{"compound": "IrBi2O5", "space_group": "#13", "method": "r2SCAN+rVV10", "maximum on-site magnetic moment [Bohr magnetons]": 0.39, "spontaneous magnetization [T]": 0.00, "ferromagnetic stabilization energy relative to the lowest competing magnetic order [meV per magnetic atom]": -3}
{"compound": "MoTa2C2", "space_group": "#129", "system": "compare: mixture", "method": "BEEF-vdW", "energy of formation ΔEf at the BEEF-vdW level [eV atom⁻¹]": -0.501, "BEEF-vdW ensemble standard deviation of the formation energy [eV atom⁻¹]": 0.161, "ensemble error estimate for the energy with respect to the mixture of competing phases [meV/atom]": 9, "fraction of the ensemble in which it is lower in energy than the mixture of competing phases [%]": 100}
{"compound": "MoSnO3", "space_group": "#2", "method": "r2SCAN+rVV10", "crystallographic density Dx [g/cm3]": 5.85, "formation energy with respect to competing phases [meV/atom]": 90, "cohesive energy [eV atom⁻¹]": 5.39}
{"compound": "Nb3TiGa3Sr5O18", "space_group": "#143", "method": "r2SCAN meta-GGA", "magnetization M [μ_B/atom]": 0.00}
{"compound": "Na4MgWO6", "space_group": "C2/m", "system": "(11-1) surface", "method": "r2SCAN+rVV10", "ionization potential [eV]": 4.76}
{"compound": "TiLi3CsS4", "space_group": "#215", "method": "HSEsol", "calculated bandgap [eV]": 3.91}
{"compound": "SnPd2S12", "space_group": "#2", "method": "r2SCAN+rVV10", "shear modulus G [GPa]": 11, "E-modulus [GPa]": 29}
{"compound": "TiMnN", "space_group": "#123", "method": "r2SCAN meta-GGA", "maximum on-site magnetic moment [Bohr magnetons]": 3.90, "spontaneous magnetization [T]": 0.00, "Fermi-level spin polarization magnitude [%]": 0.00, "ferromagnetic stabilization energy relative to the lowest competing magnetic order [meV per magnetic atom]": -181}
{"compound": "Mn2Re4O16(O2)·12H2O", "space_group": "#2", "method": "r2SCAN+rVV10", "crystallographic density Dx [g/cm3]": 3.50, "formation energy with respect to competing phases [meV/atom]": 49, "cohesive energy [eV atom⁻¹]": 4.31}
{"compound": "Li3MnC", "space_group": "P4/nmm", "method": "r2SCAN meta-GGA", "volume [Å³/atom]": 12.6}
{"compound": "W3Se5S5", "space_group": "#1", "method": "r2SCAN+rVV10", "shear modulus G [GPa]": 17, "E-modulus [GPa]": 43}
{"compound": "Mn12Ti12N5", "space_group": "#216", "system": "(110) facet", "method": "r2SCAN meta-GGA", "surface energy σ [J/m²]": 2.28}